Simulation summary

With rev-vdW-DF2, we obtain for the elementary step (CH3)3CNH2* → CH3C(CH2)(CH3)NH2* + H* on Cl-covered Rh(111) with 6.0 preadsorbed Cl atoms per nm² (supercell area of 1.01 nm²) (remark: the barrier may be too high, as the path starts above the reactants' lowest state) a carbon-hydrogen distance in the activated complex (bond being broken) of 1.56 Å, a rigid-slab imaginary frequency at the first-order saddle point, given as a positive number of 901 cm-1, a net Bader charge on the adsorbate in the activated complex of 0.23 e and a zero-point energy correction to the forward activation energy of -0.19 eV. With rev-vdW-DF2, we obtain for the reaction cyclo[C(CH3)CCCHCH(O)]* + O* → cyclo[C(CH2)CCCHCH(O)]* + OH* on Ir(100) a carbon-hydrogen distance in the activated complex (bond being broken) of 1.43 Å, a forming H-O bond distance at the TS of 1.17 Å, a rigid-slab imaginary frequency at the first-order saddle point, given as a positive number of 1294 cm-1, a net Bader charge on the adsorbate in the activated complex of -1.46 e and a zero-point energy correction to the forward activation energy of -0.15 eV. With rev-vdW-DF2, we obtain for the reaction Ru(cod)(CO)3* → Ru(cyclo[CCH2CH2CHCHCH2CH2CH])(CO)3* + H* on Ru(0001) precovered with 7.5 NH per nm² (1.59 nm² cell, cod: 1,5-cyclooctadiene) (remark: the layer has a lower arrangement that the search missed; the barrier may be too high, as the path starts above the reactants' lowest state; the saddle has no imaginary mode on a rigid slab) a carbon-hydrogen distance in the activated complex (bond being broken) of 1.64 Å, a net Bader charge on the adsorbate in the activated complex of -1.41 e and a zero-point energy correction to the forward activation energy of -0.18 eV. With rev-vdW-DF2, we obtain for the step Mo((CH3)3CN)2(N(CH3)2)2* ⟶ Mo((CH3)3CN)2(CH3NCH2)(N(CH3)2)* + H* over Mo(110) bearing 5.7 × 10¹⁴ CH3 cm⁻² (supercell area of 1.75 nm²) (remark: getting through the layer probably has a higher barrier) a carbon-hydrogen distance in the activated complex (bond being broken) of 1.54 Å, a rigid-slab imaginary frequency at the first-order saddle point, given as a positive number of 764 cm-1, a net Bader charge on the adsorbate in the activated complex of -1.50 e and a zero-point energy correction to the forward activation energy of -0.06 eV. With rev-vdW-DF2, we obtain for the reaction CH3N(CH2)CH3* → CH3N(CH2)CH2* + H* on Al-terminated NiAl(100) a carbon-hydrogen distance in the activated complex (bond being broken) of 1.47 Å, a rigid-slab imaginary frequency at the first-order saddle point, given as a positive number of 1372 cm-1, a net Bader charge on the adsorbate in the activated complex of -1.55 e and a zero-point energy correction to the forward activation energy of -0.20 eV.